DFT results

In the lab, ZrCo (Pm-3m) shows a density of 7.7 g/cm³. With r²SCAN, we obtain for B2 zirconium cobalt (non-spin-polarized) a mass per unit volume of 7.89 g/cm^3, a cohesive energy per atom of 5.33 eV per atom and an electronic density of states at the Fermi level N(EF) of 1.161 per eV per atom.